Computed values

According to PET-OMat-S (machine-learned potential), V5WFe4 in #123 has a formation energy of -0.1 eV/atom. According to HSE06+D3(BJ), C14H16Sb2S6 in #2 (at a pressure of 4 GPa) has a volume of 10 Å³/atom. According to PET-OMat-S (machine-learned potential), CoAu5 in C2/m has a shear modulus (Hill average) of 20.27 GPa, a Young's modulus (Hill average) of 57.90 GPa, a Poisson's ratio (Hill average) of 0.428, a longitudinal speed of sound in a polycrystal of 3.074 km/s, a transverse speed of sound in a polycrystal of 1.091 km/s and an elastic Debye temperature of 143.7 K. According to PBEsol, W3MoO12 in #107 has a volume of 14 Å³/atom. According to PBEsol, PdFe in #12 has a density of 10.20 g/cm³, a mean distance to the nearest neighbour of 2.518 Å, a lattice constant a of 8.955 Å, a lattice constant b of 2.707 Å, a lattice constant c of 4.538 Å and a β of the conventional cell of 106.3 °. At the SevenNet-0 (machine-learned potential) level, RuFeCu4 in Pmmm shows a bulk modulus of 143 GPa. At the r2SCAN level, CoPdSn6 in #148 shows a density of states within about 0.2 eV of the Fermi level of 0.578 states/eV per atom. At the rVV10 level, Sn4H8N2S2 in C2/c (+1% biaxial strain in the (001) plane) shows a calculated smallest direct gap of 1.317 eV.